Q: What does r2SCAN+rVV10 give for Nb in place of Hf at the 180° domain wall on (010) in polar orthorhombic (Pca21) HfO2 (with the tetragonal pattern reversed and the polar layers in register, which is locally Pbca, charge +1, defect at (0, 0, 0) of the non-polar parent's cell, one defect per 53 Å² of wall)?
A: The shortest bond of Nb (at its best place at the wall) is 1.90 Å, the Bader charge of Nb (at its best place at the wall) is 2.89 e, the shortest bond of Nb (in its preferred domain) is 1.90 Å and the Bader charge of Nb (in its preferred domain) is 2.89 e.

Task: estimate the r2SCAN+rVV10 result for substitutional Nb on the Ta site at the 180° (11-20) domain wall of LiTaO3 (R3c) (the Y wall, charge 0, defect at (0, 0, 0) of the non-polar parent's rhombohedral cell, one defect per 81 Å² of wall).
Answer: shortest bond of Nb (at its best place at the wall) 1.89 Å, Bader charge of Nb (at its best place at the wall) 2.90 e, shortest bond of Nb (in its preferred domain) 1.90 Å and Bader charge of Nb (in its preferred domain) 2.90 e